DFT results

r2SCAN+rVV10 run on cesium thallium yttrium sulfide (CsTlY2S4) (space group P-6m2) finished: rms displacement at 298 K (S, c) = 0.094 Å, rms displacement at 298 K (S, perpendicular to c) = 0.094 Å
r2SCAN+rVV10 run on brannerite-type magnesium metavanadate finished: rms displacement at 298 K (Mg, a) = 0.084 Å, rms displacement at 298 K (Mg, b) = 0.080 Å, rms displacement at 298 K (Mg, c) = 0.104 Å, rms displacement at 298 K (V, a) = 0.085 Å, rms displacement at 298 K (V, b) = 0.066 Å, rms displacement at 298 K (V, c) = 0.092 Å
r2SCAN+rVV10 run on Ba-Sr-Bi compound BaSr2Bi2 (space group P-3m1) finished: rms displacement at 298 K (Ba, c) = 0.132 Å, rms displacement at 298 K (Ba, perpendicular to c) = 0.137 Å, rms displacement at 298 K (Sr, c) = 0.162 Å, rms displacement at 298 K (Sr, perpendicular to c) = 0.124 Å, rms displacement at 298 K (Bi, c) = 0.148 Å, rms displacement at 298 K (Bi, perpendicular to c) = 0.120 Å
r2SCAN meta-GGA run on silver cadmium oxide (Ag2CdO4) (space group I4_1/amd) finished: rms displacement at 298 K (Ag, c) = 0.104 Å, rms displacement at 298 K (Ag, perpendicular to c) = 0.099 Å, rms displacement at 298 K (Cd, c) = 0.107 Å, rms displacement at 298 K (Cd, perpendicular to c) = 0.121 Å, rms displacement at 298 K (O, c) = 0.127 Å, rms displacement at 298 K (O, perpendicular to c) = 0.109 Å
r2SCAN meta-GGA run on SnNb2O6 (tin niobate) (space group C2/c) finished: rms displacement at 298 K (Sn, a) = 0.100 Å, rms displacement at 298 K (Sn, b) = 0.078 Å, rms displacement at 298 K (Sn, c) = 0.113 Å, rms displacement at 298 K (Nb, a) = 0.064 Å, rms displacement at 298 K (Nb, b) = 0.063 Å, rms displacement at 298 K (Nb, c) = 0.063 Å
r2SCAN meta-GGA run on hafnium tin oxide (Hf3SnO8) (space group P2) finished: rms displacement at 298 K (O, a) = 0.075 Å, rms displacement at 298 K (O, b) = 0.075 Å, rms displacement at 298 K (O, c) = 0.073 Å
r2SCAN+U run on magnesium iron aluminum oxide (MgFeAlO4) (space group P4_122) finished: rms displacement at 298 K (Mg, c) = 0.068 Å, rms displacement at 298 K (Mg, perpendicular to c) = 0.067 Å, rms displacement at 298 K (Fe, c) = 0.063 Å, rms displacement at 298 K (Fe, perpendicular to c) = 0.062 Å, rms displacement at 298 K (Al, c) = 0.060 Å, rms displacement at 298 K (Al, perpendicular to c) = 0.060 Å
r2SCAN+rVV10 run on K2CaThSe4 (space group P2/m) finished: rms displacement at 298 K (Th, a) = 0.087 Å, rms displacement at 298 K (Th, b) = 0.078 Å, rms displacement at 298 K (Th, c) = 0.094 Å, rms displacement at 298 K (Se, a) = 0.101 Å, rms displacement at 298 K (Se, b) = 0.099 Å, rms displacement at 298 K (Se, c) = 0.102 Å